Computed values

[ωB97M-V//ωB97X-D3(BJ)] the gas-phase dissociative ionization e⁻ + PFCl2 → PCl2⁺ + F + 2 e⁻ (remark: not checked against measurements): thermochemical threshold energy at 0 K = 13.55 eV
[transition-state theory on r²SCAN+rVV10] fluorinated α-Al2O3(0001), with 15.3 F per nm², ligand transfer F* + HCl → Cl* + HF, which hands Cl to a top Al atom (originally bonded to 3 O and 3 F), 1.37 nm² cell (remark: this method missed its lab check on barriers; a lower path may exist): log10 of the rate of crossing the barrier in s⁻¹ (from the gas at 1 Torr, per free site, 150 °C) = -36.1, log10 of the rate of crossing the barrier in s⁻¹ (from the gas at 1 Torr, per free site, 250 °C) = -28.7, log10 of the rate of crossing the barrier in s⁻¹ (from the gas at 1 Torr, per free site, 350 °C) = -23.7, log10 of the rate constant of crossing the barrier in s⁻¹ (from the adsorbed state, 150 °C) = -28.9
[harmonic transition-state theory on RPBE//rev-vdW-DF2] elementary step CH2CH2OH* + * → CH2CHOH* + H* on Co(0001): log10 of the forward rate constant in s⁻¹ (200 °C) = 8.1, log10 of the forward rate constant in s⁻¹ (300 °C) = 8.9, log10 of the forward rate constant in s⁻¹ (400 °C) = 9.5, log10 of the backward rate constant in s⁻¹ (300 °C, per site at unit coverages) = 6.6
[rev-vdW-DF2] Ir(MeCp) adsorbed on Ir(111) (remark: this method missed its lab check): formation energy (against Ir(s), CH4(g) and H2(g)) = 5.25 eV
[PBE0-D3(BJ)//ωB97X-D3(BJ)] gas-phase dissociative electron attachment e⁻ + Rh(acac)(cod) → Rh(acac)⁻ + cod, acac: acetylacetonato, cod: 1,5-cyclooctadiene (remark: not checked against measurements; a ground state's spin is unsure): thermochemical threshold energy at 0 K = 3.19 eV
[transition-state theory on optB88-vdW//r²SCAN+rVV10 (no better than guessing on published processes)] amorphous Si3N4 (4.3 NH2 and 4.3 NH per nm²) relative to amorphous SiO2 (4.1 OH per nm²), initial uptake of MoCl5 after the inhibitor (dimethylamino)trimethylsilane (100 Pa; a full layer wherever it stays), precursor at 10 Pa (remark: r2SCAN+rVV10 missed its lab check on sticking probabilities; first steps on ideal surfaces, not a film's selectivity; one patch of a glass that a learned potential made; the slab has a lower form; this approach missed its lab check on selectivity): log10 of the uptake rate on Si3N4 over that on SiO2 (250 °C) = 13.7
[r²SCAN+rVV10] P42/nmc tetragonal HfO2 containing 6.25% yttrium and 6.25% tantalum on the metal sites, stress-free, one quasi-random Hf28Y2Ta2O64 cell (remark: the tetragonal cell is distorted, and is tetragonal only on average): effective coordination number of Y = 7.7, mean bond length of Y = 2.308 Å, effective coordination number of Hf = 6.6, mean bond length of Hf = 2.134 Å, effective coordination number of Ta = 5.3, mean bond length of Ta = 1.972 Å
[LDA on r²SCAN+rVV10 geometries] short-circuited TaC(111)/Al0.75Sc0.25N(0001)/TaC(111) capacitor with a wurtzite film and C-terminated electrodes, 8 cation planes thick, ordered alloy with zigzag chains of the rarer cation, rock-salt TaC strained to fit the film, abrupt single-domain model (remark: the same calculation in r2SCAN+rVV10 missed its lab check; includes any change in the interface's bonding): change in the electron barrier on polarization switching (pointing away from the electrode minus toward it) = -0.67 eV
[ωB97M-V//ωB97X-D3(BJ)] gas-phase dissociation InCl3(NCMe)⁺ → InCl3⁺ + MeCN, NCMe: acetonitrile (remark: not checked against measurements): dissociation energy at 0 K = 2.12 eV
[r2SCAN] amorphous In-Ga oxide (In:Ga = 1:1), 12 O atoms (those within 4 Å of the defect) at an O vacancy holding one H (charge +1; as H on metal; the missing O was bonded to 3 In and 1 Ga; nearest metals Ga at 1.9 Å, In at 2.2 Å, In at 2.5 Å, In at 2.8 Å and In at 3.2 Å) (remark: not checked against measurements; a learned potential made the glass; without the cell's charged background, about 0.2 eV higher per unit of positive charge): mean initial-state O 1s binding-energy shift (relative to the same atoms without the defect) = 0.16 eV
[transition-state theory on rev-vdW-DF2//r²SCAN+rVV10] bare W(110) slab, tetrakis(dimethylamido)molybdenum adsorbed on a full inhibitor layer of acetic acid (bound by AcOH → C2H3O2* + ½ H2; 7.4 per nm²), 1.48 nm² cell, gas at 10 Pa (remark: not checked against measurements; with estimated vibrations): log10 of the equilibrium fractional coverage by the intact molecule, ignoring reactions (250 °C) = -11.0
[r²SCAN+rVV10] Mo(110), with half a layer of O in threefold hollows (2×1), after adsorbing 14.3 Cl per nm², reaction 1/2 Cl2(g) → Cl(surface), 1.12 nm² cell (remark: this method missed its lab check; a rebuilt layer, which a real surface needn't reach): mean reaction energy (from zero up to this coverage) = -1.61 eV, mean reaction energy (from 10.7 per nm² up to this coverage) = -1.20 eV
[HSE06 on r²SCAN geometries] amorphous ternary oxide containing indium and zinc in a mole ratio of 1 to 2, O atom (bonded to 2 In and 2 Zn at 2.01 to 2.26 Å), defect-free, quenched sample 2 (remark: such values missed their lab check; a learned potential made the glass): quadrupole coupling C_Q of ¹⁷O = 2.35 MHz
[ωB97X-D3(BJ)] gaseous SiMe3(acac)⁺, doublet, in loosely held pieces, cation of: (acetylacetonato)trimethylsilane: shortest Si-C distance = 1.829 Å, shortest Si-O distance = 1.704 Å
[HSE06 ΔSCF on r²SCAN geometries] cubic boron arsenide, H interstitial, charge -1, atom: B with 1 H at 1.20 Å and 3 As at 2.02 Å, 1.2 Å from the defect (remark: such values missed their lab check, which had only other elements): core-level B 1s binding-energy shift (relative to the perfect crystal) = -1.33 eV
[PBEsol] fluorite-type AuIn2 (remark: not checked against measurements): Fermi surface area summed over both spins = 27.4 Å⁻², mean Fermi velocity = 12.4 ×10⁵ m/s, density of states at the Fermi level = 0.349 states/(eV atom)